Simulation summary

## defect chalcopyrite cadmium indium telluride, +1.6% [001] uniaxial strain
LDA results
reciprocal of the direction-averaged inverse hole effective mass: 0.147 m_0

## PbSnSeTe (space group P4/mmm), at 1 GPa
LDA results
(V − V_0)/V_0: -1.788 %